We ran r2SCAN + Kubo-Greenwood on PBEsol geometries on structurally amorphous Mo₇₂Si₁₈O₁₀ (melt-quenched, atoms at rest) (remark: this method missed its lab check on glasses; a learned potential made the glass) and found that its residual electrical resistivity is 155 micro-ohm cm. We ran r2SCAN + Kubo-Greenwood on PBEsol geometries on structurally amorphous Ta₃₆Ti₅₄N₁₀ (melt-quenched, atoms at rest) (remark: this method missed its lab check on glasses; a learned potential made the glass) and found that its residual electrical resistivity is 161 micro-ohm cm. When W randomly substituted for Ni in NiSi (Pnma) (12.0 per 100 lattice sites, or 24% of the Ni sites, atoms at rest, averaged over directions) is calculated with PBEsol + Kubo-Greenwood (remark: a cell changed shape, which a film might not allow), the residual electrical resistivity is 201 micro-ohm cm and the residual electrical resistivity normalized by defect concentration is 17 μΩ cm per % of sites. When S randomly substituted for Ir in Ir (Fm3̄m) (12.0 per 100 lattice sites, atoms at rest, averaged over directions) is calculated with PBEsol + Kubo-Greenwood (remark: many defects may have changed form on relaxing; not fully relaxed), the residual electrical resistivity is 54.8 micro-ohm cm and the residual electrical resistivity normalized by defect concentration is 4.6 μΩ cm per % of sites. When randomly placed Ag atoms on Al sites in NiAl (Pm-3m) (11.8 per 100 lattice sites, or 24% of the Al sites, atoms at rest, averaged over directions) is calculated with PBEsol + Kubo-Greenwood, the residual electrical resistivity is 16.2 micro-ohm cm and the residual electrical resistivity normalized by defect concentration is 1.4 μΩ cm per % of sites. We ran r2SCAN + Kubo-Greenwood on PBEsol geometries on structurally amorphous Ir₆₅Ti₃₅ (melt-quenched, atoms at rest) (remark: this method missed its lab check on glasses; a learned potential made the glass) and found that its residual electrical resistivity is 168 micro-ohm cm. When antisite disorder in OsAl (Pm-3m) (long-range order parameter 0.00, where 1 is ordered and 0 random, begun with parallel moments, atoms at rest, averaged over directions, two spin channels in parallel) is calculated with PBEsol + Kubo-Greenwood (remark: not checked against measurements; run without spin, though such a defect may be magnetic; the lattice partly rebuilt itself on relaxing; a cell changed shape, which a film might not allow; relaxed without spin), the residual electrical resistivity is 193 micro-ohm cm. We ran PBEsol + Kubo-Greenwood on Mo randomly substituted for Al in Al₂Cu (I4/mcm) (11.9 per 100 lattice sites, or 18% of the Al sites, atoms at rest, averaged over directions) (remark: a cell changed shape, which a film might not allow) and found that its residual electrical resistivity is 132 micro-ohm cm and its residual electrical resistivity normalized by defect concentration is 11 μΩ cm per % of sites. When structurally amorphous Ti₆₀Si₁₅N₂₅ (melt-quenched, atoms at rest) is calculated with r2SCAN + Kubo-Greenwood on PBEsol geometries (remark: this method missed its lab check on glasses; quenched so fast that a real film may be bonded otherwise; a learned potential made the glass), the residual electrical resistivity is 224 micro-ohm cm.